Q: What does MACE-MPA-0 (machine-learned potential) give for Ti₃MoSi₂ [Fmm2] (uniaxial strain ∥ [010]: -1%) (remark: without LO-TO splitting)?
A: The highest optical phonon frequency at Γ is 351 1/cm.

Task: estimate the PBEsol result for ScZrCdZn [P4mm] (remark: without LO-TO splitting).
Answer: highest optical phonon frequency at Γ 203 1/cm

Task: estimate the r²SCAN result for CsRb₂MgBr₅ [Immm] (under biaxial strain of -1.5% in the (100) plane) (remark: without LO-TO splitting).
Answer: highest optical phonon frequency at Γ 222 1/cm

Q: What does PET-OMat-S (machine-learned potential) give for ordered Mg₂.₅Cd₀.₅Zn₂Sn [I4/mmm] ((001) in-plane biaxial strain of +2.4%, no out-of-plane cell relaxation) (remark: without LO-TO splitting)?
A: The highest optical phonon frequency at Γ is 209 1/cm.

Task: estimate the PBEsol result for Ca₂ScS₃ [P3̄m1] (remark: without LO-TO splitting).
Answer: highest optical phonon frequency at Γ 318 1/cm

Q: What does PBEsol give for LiScRhP [F4̄3m] (remark: without LO-TO splitting)?
A: The highest optical phonon frequency at Γ is 410 1/cm.

Task: estimate the PBEsol result for KO₂Cl [Cmcm] (remark: without LO-TO splitting).
Answer: highest optical phonon frequency at Γ 819 1/cm

Task: estimate the HSE06 result for Ir₂PdZn₃ [Cmmm] (remark: without LO-TO splitting).
Answer: highest optical phonon frequency at Γ 231 1/cm

Task: estimate the r²SCAN result for ordered Cs₀.₅Rb₀.₅H₂N [Pm] (under biaxial strain of -1.5% in the (001) plane) (remark: without LO-TO splitting).
Answer: highest optical phonon frequency at Γ 3441 1/cm

Task: estimate the PBEsol result for CsPbInCl₆ [P312] (remark: without LO-TO splitting).
Answer: highest optical phonon frequency at Γ 256 1/cm

Q: What does PBEsol give for RbIn₄ [I4/mmm] (remark: without LO-TO splitting)?
A: The highest optical phonon frequency at Γ is 152 1/cm.

Task: estimate the r²SCAN result for Sr2PdPtPb6 [Amm2] (remark: without LO-TO splitting).
Answer: highest optical phonon frequency at Γ 161 1/cm

Task: estimate the r²SCAN result for BeZn₃Te₄ [P4̄m2] (under biaxial strain of -2.4% in the (100) plane) (remark: without LO-TO splitting).
Answer: highest optical phonon frequency at Γ 467 1/cm

Task: estimate the PET-OMAD-S (machine-learned potential) result for CdAs₂ (cadmium diarsenide) [I4₁22] (+1.6% [001] uniaxial strain, lateral dimensions fixed) (remark: without LO-TO splitting).
Answer: highest optical phonon frequency at Γ 244 1/cm

Task: estimate the r²SCAN result for NaHS (sodium sulfhydrate) [I4/m] ((001) in-plane biaxial strain of +2.4%, no out-of-plane cell relaxation) (remark: without LO-TO splitting).
Answer: highest optical phonon frequency at Γ 2563 1/cm

Task: estimate the rVV10 result for VZrS₃Te [P3m1] (lattice fixed to that of HfZrS₃Te) (remark: without LO-TO splitting).
Answer: highest optical phonon frequency at Γ 309 1/cm